DFT results

[PBEsol ΔSCF on r2SCAN+rVV10 geometries] pristine (101) facet of anatase TiO₂, C atom (in CH3; bonded to 3 H, and to Ti of the surface; one of 2 alike) of the adsorbed product of the step AlMe2* → AlMe* + Me* (earlier: AlMe3 monomer dissociates at its bond to Me), surface coverage 0.86 nm⁻² (remark: its lab check passed, but had no case like this; the product may have lower forms): C 1s core ionization energy (relative to the vacuum level of the surface with no adsorbate, calibrated using one experimental peak) = 287.98 eV
[r2SCAN meta-GGA] an extra Ar atom in amorphous Ti37Al27C36, mean over cells, most stable site half filled in equilibrium with ideal Ar gas (remark: not checked against measurements; a site's energy may be too low, if the glass itself settled; a most stable site has a host atom moved to another place, and a lower one may have been missed; the glass itself settled at a site, which makes this unsure; a learned potential made the glass): gas pressure at 25 °C as log₁₀(p/bar) = 66.3, gas pressure at 100 °C as log₁₀(p/bar) = 54.3, gas pressure at 400 °C as log₁₀(p/bar) = 33.0